Calculated properties

formula; symmetry; measured; method; remark; result
V₂SrO₆; C2/m, monoclinic; -; r2SCAN; -; electronic permittivity by r2SCAN 3.57
KSbTe₂; R-3m, rhombohedral; -; r2SCAN; -; net moment 0.00 μB/atom
rock-salt BaO; Fm-3m, cubic; static permittivity 34 (298 K); PBEsol; -; static permittivity 111.5
Ti₂O₃F; P4/mmm, tetragonal; -; PBEsol; -; energy of formation -3.11 eV/atom
Re₂ThSiC; Cmcm, orthorhombic; -; r2SCAN; -; "density 13.20 g/cm³; energy above competing phases -29 meV/atom; cohesive energy 7.19 eV/atom; states at Fermi level 0.52 per eV per atom"
TlAlO2; Pna21; -; HSE06; -; calculated least direct gap 3.65 eV
PdSeS; Cc, monoclinic; -; r2SCAN; -; energy of formation -0.30 eV/atom
Pt₃LiB; P-62m, hexagonal; -; r²SCAN, for the best-conducting or the mean polarisation; above a zero of ε1 at 4.66 eV that is too damped to count; energy of the lowest plasmon for the best-conducting or the mean polarisation 15.81 eV
Ac₃As; P-6m2, hexagonal; -; r2SCAN; -; energy of formation -0.69 eV/atom
ZnC₂N₄H₂; Pnnm, orthorhombic; -; G0W0 with spin-orbit coupling; -; calculated band gap 6.01 eV
CaSbO2I; I4mm; -; r²SCAN+rVV10; -; energy of formation -2.03 eV/atom
ScHCl; R-3m, rhombohedral; -; r²SCAN+rVV10; -; "density 2.95 g/cm³; energy above competing phases -79 meV/atom; cohesive energy 4.23 eV/atom; states at Fermi level 0.20 per eV per atom"
AuCa₂Ge; Fm-3m, cubic; -; r2SCAN; -; energy of formation -0.73 eV/atom
VMoO₆H; P1, triclinic; -; r2SCAN; -; energy above competing phases 37 meV/atom
CuNaH₃; I4/mcm, tetragonal; -; anisotropic Eliashberg theory in r²SCAN; -; superconducting temperature by anisotropic Eliashberg theory in r2SCAN 5.2 K
ordered GaSe₀.₂₅S₀.₇₅; R3m, rhombohedral; -; r²SCAN+rVV10; -; calculated Kane energy of the transition across the least direct gap 2.21 eV
TaCuNa₂O₄; P2/c, monoclinic; -; r2SCAN; -; energy of formation -2.19 eV/atom
NiZrP; Pnma, orthorhombic; -; r²SCAN, for the best-conducting or the mean polarisation; above a zero of ε1 at 0.65 eV that is too damped to count; energy of the lowest plasmon for the best-conducting or the mean polarisation 20.11 eV
Bi₂Nb₃; I4/mmm, tetragonal; -; PBEsol; -; "logarithmic mean energy of the phonons that couple 10.0 meV; London penetration depth without defects 58 nm; coherence length without defects 430 nm; spread of the superconducting gap over the Fermi surface 44 %; product of λ and the phonons' mean square energy 122 meV²"
Pt₃Mg₂Sr; P6/mmm, hexagonal; -; PBEsol; -; net moment 0.00 μB/atom
ordered PtSe₀.₅S₁.₅; R-3m, rhombohedral; -; r²SCAN+rVV10; -; "lowest optical vibration at Γ 95 cm⁻¹; highest vibration at Γ, with the longitudinal shift 346 cm⁻¹"
Cu₄Sr₃; R-3m, rhombohedral; -; r2SCAN; -; "phonon-limited resistivity at 300 K along the best direction in r2SCAN 10.23 μΩ cm; ratio of the highest to the lowest resistivity by direction in r2SCAN 1.42; phonon-limited resistivity at 77 K by Ziman's formula in r2SCAN 2.20 μΩ cm; rise of the phonon-limited resistivity with temperature at 300 K in r2SCAN 0.348 % per K; Drude lifetime of the electrons at 300 K in r2SCAN 22.8 fs; plasma energy in r2SCAN 4.35 eV"
VAgF₆; R-3, rhombohedral; -; r²SCAN+rVV10; -; volume 11.8 Å³/atom
PbGe3Se4; P-6m2; -; vdW-DF3-opt2; -; "density 6.40 g/cm³; states at Fermi level 0.043 per eV per atom"